Computed values

Zr4N5H (130) surface (space group I4, no. 79) by r²SCAN (remark: on (130), N next to Zr, H to N) -> energy of NH3's fragments side by side in r2SCAN -1.24 eV
ScMo3 (space group Fm-3m), (210) surface by r²SCAN -> surface energy 2.20 J/m²
Mg3Ni2 (100) surface (space group P42/mnm, no. 136), treated as non-magnetic by r²SCAN -> surface energy 1.26 J/m²
Cu11MnAs4S13 (101) surface (space group I-4, no. 82) by RPBE -> adsorption energy of O by RPBE 1.52 eV
La2MgO2Se2 (space group P42/nmc), (102) surface by r2SCAN+rVV10 -> surface energy 1.01 J/m²
SrSnGe (space group P3m1, no. 156) by r2SCAN+rVV10 -> flatness of the equilibrium shape 1
BaSr2La3Te6 (space group P-4m2, no. 115) by r2SCAN+rVV10 -> energy of formation -1.91 eV per atom
gallium arsenate (space group P21/c, no. 14) by r2SCAN+rVV10, averaged at 300 K -> mean hole mass 1.48 mₑ
InAl2Sb3 (space group Imm2, no. 44) by r2SCAN+rVV10 -> calculated least direct gap 1.04 eV
U5Si4 (space group P6/mmm, no. 191) by r²SCAN -> net moment 0.00 μB per atom
Pb2Ti4O9F2 (space group C2/m, no. 12) by r²SCAN -> shear modulus 61 GPa, Young's modulus 157 GPa
TiW2 (space group Fd-3m, no. 227) by r²SCAN -> energy of formation 0.04 eV per atom